Computed values

At the r2SCAN+rVV10 level, Ge7Sb2Te10 (space group R3m, no. 160) (no spin) shows a formation energy of -0.05 eV/atom.

According to DFT (r2SCAN), HgGd2O4 (space group P-3m1, no. 164) has a shear modulus of elasticity of 18 GPa and an elastic modulus (E) of 52 GPa.

According to r2SCAN+rVV10, the NaScS2O8(001) surface (space group C2/m, no. 12) has a χ (semilocal DFT) of 1.82 eV and a semilocal IP of 6.50 eV.

According to DFT (r2SCAN), Mg5CdS6 (space group C2/m) has a formation energy of -1.51 eV/atom.